Simulation summary

We ran HSE06 on r2SCAN+rVV10 geometries on an SnS-type monolayer of Pb2STe (Pb and S above, Pb and Te below) (paraelectric phase, on the ferroelectric lattice) (remark: not checked against measurements) and found that its energy relative to the polar form is 90.23 meV per 4-atom cell.
We ran DFT-r2SCAN on a SnS-type SnSiSSe monolayer in which Si and Se sit on the upper side and Sn and S on the lower side (displacement oriented along the diagonal, cell and atoms relaxed) (remark: not checked against measurements; the gap closes away from the polar form, so it's sensitive to the k-mesh) and found that its energy relative to the polar form is 128.88 meV per 4-atom cell.
When an SnS-type monolayer of SnGeSeTe (Ge and Se above, Sn and Te below) (in a form with no polar shift, on the polar form's lattice) is calculated with DFT-PBEsol (remark: not checked against measurements; the gap closes away from the polar form, so it's sensitive to the k-mesh), the energy relative to the polar form is 183.54 meV per 4-atom cell.
We ran r2SCAN+rVV10 on an SnS-type monolayer of PbGeSe2 (Ge and Se above, Pb and Se below) (second-lowest form kept from a search in a 2×2 cell, on the polar form's lattice, space group Cmm2) (remark: not checked against measurements; only roughly relaxed, and may have returned to the polar or another known form) and found that its energy relative to the polar form is 2.00 meV per 4-atom cell, its magnitude of the electrostatic potential step across it is 1.12 V and its thickness between its outer atomic planes is 2.75 Å.
When single layer SnSiS2 of SnS type (upper: Si and S, lower: Sn and S) (polar distortion turned 90° onto the zigzag axis, polar-phase cell) is calculated with DFT (LDA) (remark: not checked against measurements; the gap closes away from the polar form, so it's sensitive to the k-mesh), the energy relative to the polar form is 305.91 meV per 4-atom cell.
When monolayer SnTe in the SnS structure (at -2% biaxial strain, in a form that is relaxed from a start with the two planes slid opposite ways, and the metals close together between the chalcogens, on the polar form's lattice) is calculated with DFT-PBEsol (remark: not checked against measurements; it has no polar well), the energy relative to the polar form is 208.20 meV per 4-atom cell.
When an SnS-type monolayer of PbSnSe2 (Sn and Se above, Pb and Se below) (in a form with the polar displacement turned along the zigzag axis, on the polar form's lattice) is calculated with r2SCAN+rVV10 (remark: not checked against measurements), the energy relative to the polar form is 13.48 meV per 4-atom cell.
We ran r2SCAN+rVV10 on a SnS-type PbSnSeTe monolayer in which Sn and Se sit on the upper side and Pb and Te on the lower side (paraelectric phase, on the ferroelectric lattice) (remark: not checked against measurements) and found that its energy relative to the polar form is 125.39 meV per 4-atom cell.
We ran DFT-r2SCAN on a SnS-type SiGeSeTe monolayer in which Si and Se sit on the upper side and Ge and Te on the lower side (in a form with the cell's two metals shifted opposite ways, on the polar form's lattice) (remark: not checked against measurements; the gap closes away from the polar form, so it's sensitive to the k-mesh) and found that its energy relative to the polar form is 282.00 meV per 4-atom cell.
We ran DFT (LDA) on an SnS-type monolayer of Ge2STe (Ge and S above, Ge and Te below) (in a form with no polar shift, on the polar form's lattice) (remark: not checked against measurements; the gap closes away from the polar form, so it's sensitive to the k-mesh) and found that its energy relative to the polar form is 145.75 meV per 4-atom cell.